Q: What does PBEsol on HSE06 geometries give for the complex formed by a Sn substitutional on In and the In vacancy in indium gallium zinc oxide (InGaZnO$_4$) (space group P2/m) (Ga and Zn ordered in rows, charge -1, spin 1/2, on the In site with 6 O at a mean 2.19 Å and the In site with 6 O at a mean 2.19 Å, about C1 symmetry, nucleus: In with 6 O at 2.09 to 2.27 Å, 2.23 Å from the atom with the most spin)?
A: The C$_Q$(¹¹⁵In) is 135 MHz and the Voronoi spin population of the atom is -0.004 electrons.

Q: What does HSE06 give for Ga on In's site in bixbyite In2O3 (space group Ia-3) (charge +1, spin 1/2, on the In site with 6 O at a mean 2.18 Å, about C1 symmetry, nucleus: In with 5 O at 2.09 to 2.19 Å, 2.54 Å from the atom with the most spin)?
A: The C$_Q$(¹¹⁵In) is -153 MHz, the asymmetry parameter η is 0.75, the Voronoi spin population of the atom is -0.007 electrons, the PAW-sphere s spin population of the atom is -0.009 electrons, the p contribution to the site's PAW-sphere spin magnetisation is -0.008 electrons and the d-projected spin magnetization within the atom's PAW sphere is 0.007 electrons.